DFT results

We ran r2SCAN on Ni solute at the Σ9 (114)[1-10] STGB in bcc W (substitutional (W replaced), solute loading 1.17 atoms per nm²) and found that its minimum Ni–W separation is 2.47 angstrom, its Q_Bader of solute Ni is -0.70 e and its normal expansion relative to the clean grain boundary is -0.10 angstrom.